Calculated properties

| compound | space group | theory | result | measured |
|---|---|---|---|---|
| AuSb2 | Pa-3 | r2SCAN | D_calc 9.58 g/cc; formation energy with respect to competing phases -60 meV atom⁻¹; E_coh 2.90 eV/atom; DOS at E_F 0.42 per eV per atom | density = 9.98 g/cm³ (aurostibite, pyrite type, synthetic material) |
| KDy₂NiO₅ | C2/m, No. 12 | r2SCAN+U | D_calc 7.11 g/cc; formation energy with respect to competing phases 21 meV atom⁻¹ | - |
| La2SnSe4 | I-42d | r2SCAN+rVV10 | D_calc 6.35 g/cc; formation energy with respect to competing phases 40 meV atom⁻¹; E_coh 5.03 eV/atom | - |
| Ti₅VSb₂ | P-4m2, No. 115 | PBEsol | D_calc 6.67 g/cc; DOS at E_F 1.74 per eV per atom | - |